DFT results

| crystal | case | functional | remark | result |
|---|---|---|---|---|
| bare silicon (001) surface with a 2×1 reconstruction | band of the C-H stretch of CH bonded to three Si (one mode per cell) at the reacting site after the step PH3(g) → PH2* + H* (at the two atoms of one dimer (bare Si and bare C)), 2.4 nm² surface cell | DFT-PBEsol | not checked against measurements; the product may have lower forms; rough, from few k-points | infrared intensity (per cell, summed over both in-plane directions) 8.3 km/mol |
| hydroxylated α-cristobalite SiO2(101) (single silanols, 4.9 OH/nm²) | band of the Hf-N stretch of N bonded to two C and Hf (mixed with the rock of CH3 bonded to N; one mode per cell) at the reacting site after the step O-Hf(C5H5)(NMe2)2* → O-HfH(C5H5)(NMe2)* + MeN=CH2 (earlier: HfCp(NMe2)3 binds at O-H and loses NMe2 as HNMe2), 1.6 nm² surface cell | DFT-PBEsol | not checked against measurements; the product may have lower forms | infrared intensity (per cell, field normal to the surface) 3.3 km/mol |